Simulation summary

* theta-alumina, uniaxially strained by -1.5% along [010], zero transverse strain: DFT-PBEsol lowest optical phonon at the zone centre (negative if imaginary) 181.8 cm⁻¹, mean electronic relative permittivity 3.195, long-wavelength refractive index (mean over directions) 1.787; vs experiment: unstrained Al2O3 (amorphous): electronic permittivity 3.2; unstrained Al2O3 (sapphire, R-3c): refractive index 1.77 (visible)